First-principles data

When the reaction Ru(tmm)(CO)3 → Ru(tmm)(CO)2* + CO (Ru(tmm)(CO)3 = tricarbonyl(trimethylenemethane)ruthenium) at a full inhibitor layer of (dimethylamino)trimethylsilane (bound by SiMe3(NMe2) + H* → SiC3H9* + C2H7N; 3.4 per nm²), less one molecule per cell, on a-TiO₂ slab with 4.1 surface OH per nm² (lateral cell area 1.46 nm², under 10 Pa of gas) is calculated with transition-state theory on ωB97M-V//r2SCAN+rVV10 (remark: not checked against measurements; one patch of a glass that a learned potential made; with estimated vibrations), the log10 of the rate constant of the reaction from the adsorbed state in s⁻¹ (250 °C) is -3.1.

When a gold dopant on a zinc site in ZnInGaO₄ [No. 160] is calculated with HSE06, the distance from the Au atom to its nearest neighbour, O (charge -1) is 1.96 Å and the displacement of the Au atom from the lattice site (charge -1) is 0.84 Å.

When the gas-phase dissociation TiCpBr⁺ → TiBr + Cp⁺ is calculated with ωB97M-V//ωB97X-D3(BJ) (remark: not checked against measurements; unsure, as CCSD(T) disagrees), the dissociation energy at 0 K is 6.08 eV.

When P63mc 4H-SiC with 6.25% P occupancy of the Si sublattice (3.0×10²¹ cm⁻³) (periodically repeated neutral dopants, k site coordinated by 4 C, r2SCAN lattice constants of the pristine host, site symmetry 3m, no SOC) is calculated with r²SCAN (remark: not checked against measurements; another form is close in energy, and other methods may prefer it), the number of free electrons per dopant is 1.

When a 2-atom platinum cluster supported on bare β-Si₃N₄(0001) (best structure from the search, no reaction with the substrate) is calculated with PBEsol (remark: the same calculation in r2SCAN+rVV10 missed its lab check; a cluster changed between flat and heaped in this method; the surface is metastable, as it has a lower form), the binding energy per atom against isolated adatoms (positive if bound) is 0.09 eV, the energy to detach one atom as an isolated adatom is 0.18 eV and the energy per atom relative to the bulk metal is 0.24 eV.

When an O atom (bonded to 1 In, 2 Ga and 1 Zn; 3.51 Å from the defect) at interstitial H (charge +1; as a hydroxyl; nearest metals In at 2.6 Å, In at 2.7 Å, In at 2.7 Å, Zn at 2.8 Å and Ga at 3.2 Å) in amorphous mixed oxide of indium, gallium and zinc in the atomic proportions 2:1:1 is calculated with LAK on r2SCAN geometries (remark: such values missed their lab check; a learned potential made the glass; the sign means little, as η is near 1), the quadrupole coupling C_Q of ¹⁷O is 2.36 MHz.

When CaZrO₃ with the perovskite structure (Pnma cell relaxed at zero pressure then held fixed, pseudocubic frame with a ≤ b ≤ c, single-domain state at 0 K) is calculated with r2SCAN+rVV10 with PBEsol's Born charges and ε∞ (remark: not checked against measurements), the permittivity between fields of ±1 MV/cm (along a) is 49.1, the polarization induced by 1 MV/cm (along a) is 4.26 μC/cm² and the energy density stored at 1 MV/cm (along a) is 2.11 J/cm³.

We ran ωB97X-D3(BJ) on gaseous SiMe2Cl2⁺ (doublet, cation of: dichlorodimethylsilane) and found that its zero-point energy is 2.056 eV.